Calculated properties

Q: What does rev-vdW-DF2 give for the band of the O-H stretch of weakly hydrogen-bonded OH bonded to Si (the lower in wavenumber of 2 such; 2 modes per cell) at the reacting site before the step O-SiMe3* + Sn(NMe2)4 → O-Sn(NMe2)3* + SiMe3(NMe2) (earlier: SiMe3(NMe2) binds at O-H and loses NMe2 as HNMe2) on SiO₂(101) (α-cristobalite, 4.9 single silanols/nm²) (cell area 1.6 nm²)?
A: The average length of the stretching bonds is 0.981 Å.